Q: What does r²SCAN give for Cs2MnFe(CN)6 (space group Fm-3m, cubic)?
A: The Curie temperature is 4.0 K, the mean field temperature is 5.0 K, the Curie Weiss temperature is 5.0 K, the magnon bandwidth is 0.69 meV, the spin wave stiffness is 4.7 meV Å² and the exchange stiffness is 0.03 pJ/m.

Q: What does r2SCAN + spin-orbit coupling give for C12H13CsO9 (space group P-1, triclinic)?
A: The valence spin splitting is 0.00 meV, the valence spin splitting coefficient α is 0.00 eV Å, the conduction spin splitting is 0.00 meV and the conduction spin splitting coefficient α is 0.00 eV Å.

Q: What does r²SCAN give for CoRu (space group Pmma, orthorhombic)?
A: The plasma frequency is 4.92 eV, the rms Fermi velocity is 3.42 ×10⁵ m/s, the resistivity times mean free path is 7.61 ×10⁻¹⁶ Ω m², the lowest plasma frequency is 4.21 eV, the highest plasma frequency is 5.87 eV and the resistivity times mean free path along best axis is 5.65 ×10⁻¹⁶ Ω m².

Q: What does r²SCAN give for Sr2RuZn6 (space group P-3m1, trigonal)?
A: The nearest neighbours (Ru–Zn) is 2.57 Å and the nearest neighbours (Sr–Zn) is 3.15 Å.

Task: estimate the r2SCAN + spin-orbit coupling result for C8H20NiO4P2S4 (space group P21/c).
Answer: valence spin splitting 0.00 meV, valence spin splitting coefficient α 0.00 eV Å, conduction spin splitting 0.00 meV and conduction spin splitting coefficient α 0.00 eV Å

Q: What does HSE give for Cs6PbCl8 (space group R-3, rhombohedral)?
A: The computed least direct gap is 5.45 eV, the computed band gap with spin-orbit coupling is 4.61 eV and the computed least direct gap with spin-orbit coupling is 4.64 eV.

Task: estimate the r²SCAN result for Ba3SrBiO6 (space group R-3, rhombohedral).
Answer: mean Bader basin volume (Ba) 24.8 Å³, mean Bader basin volume (Sr) 17.4 Å³, mean Bader basin volume (Bi) 14.6 Å³ and mean Bader basin volume (O) 16.2 Å³

Q: What does r2SCAN+U+rVV10 give for Cs3Na3MnCl8 (space group R-3m, rhombohedral)?
A: The magnetisation is 0.13 T.

Q: What does HSE give for CuMn2(PO4)3 (space group P-1, triclinic)?
A: The computed band gap is 2.32 eV.

Task: estimate the HSE result for Cs2HgZnF6 (space group Fm-3m).
Answer: computed least direct gap 3.76 eV, computed band gap with spin-orbit coupling 3.71 eV and computed least direct gap with spin-orbit coupling 3.71 eV

Q: What does r2SCAN+rVV10 give for HgPu(SO4)2 (space group C2/m)?
A: The magnetisation is 0.23 T and the spin polarisation at Fermi level is 100 %.

Q: What does r2SCAN+rVV10 give for Ba2MgUS6 (space group P21/c, monoclinic)?
A: The mean Bader basin volume (Ba) is 26.7 Å³, the mean Bader basin volume (Mg) is 5.6 Å³, the mean Bader basin volume (U) is 16.9 Å³ and the mean Bader basin volume (S) is 29.3 Å³.

Q: What does r²SCAN give for CaZn3Ga2 (space group Immm)?
A: The electrons per atom (filled shells, Zn 3d) is 10, the band centre from the Fermi level (filled shells, Zn 3d) is -7.49 eV, the electrons per atom (filled shells, Ga 4s) is 1.5, the band centre from the Fermi level (filled shells, Ga 4s) is -6.53 eV, the electrons per atom (filled shells, Ga 4p) is 3.4 and the band centre from the Fermi level (filled shells, Ga 4p) is -2.63 eV.

Q: What does r2SCAN+U give for VSb3(PO4)6 (space group P1)?
A: The elastic constant (C24) is 8.6 GPa, the elastic constant (C25) is 0.8 GPa, the elastic constant (C26) is 0.4 GPa, the elastic constant (C34) is 0.0 GPa, the elastic constant (C35) is 1.0 GPa and the elastic constant (C36) is 0.0 GPa.

Task: estimate the r²SCAN result for SrPd4In8 (space group I4/mmm, tetragonal).
Answer: reflectance (450 nm) 57 %, reflectance (550 nm) 63 %, reflectance (633 nm) 65 % and reflectance (650 nm) 66 %

Q: What does r²SCAN give for Sr2Cu2O5 (space group Pbam, orthorhombic)?
A: The elastic constant (C44) is 66.2 GPa, the elastic constant (C55) is 74.2 GPa and the elastic constant (C66) is 78.3 GPa.